PtBiAs [P2<sub>1</sub>3, No. 198] by MN15-L -> n at 193 nm 1.292, extinction coefficient at 193 nm 2.235
Cs<sub>4</sub>TlCl<sub>5</sub> [I4, No. 79], (110) surface plane, 15.1 Å thick film by DFT (LDA) -> electron affinity 1.3 eV